Q: What does HSE06 give for Pd migration by the interstitial mechanism in GeO2 (P42/mnm) (rutile, charge +2)?
A: The energy barrier for migration along [0 0 1] is 0.89 eV.

Task: estimate the HSE06 result for a substitutionally disordered alloy of B0.067In0.933N (P6_3mc).
Answer: calculated band gap 0.27 eV

Task: estimate the r2SCAN result for dilute zirconium incorporated on the tantalum sublattice (ZrTa) in AlB2-type TaB2 (remark: with a chemical potential of -1.32 eV for the replaced atom).
Answer: solution enthalpy referenced to the pure solute element -2.51 eV

Q: What does r2SCAN give for the Sr2Zn4AlSi3(112) surface (P-4m2) (ZnSi termination above Sr2Zn2AlSi)?
A: The surface energy σ is 0.81 J/m^2.